Crystal & Space group & Functional & Band gap of the bands used, in HSE06 with spin-orbit coupling [eV] \\
\hline
KLiS & P4/nmm & r²SCAN's bands fitted to HSE06's (with spin-orbit coupling) & 4.12 \\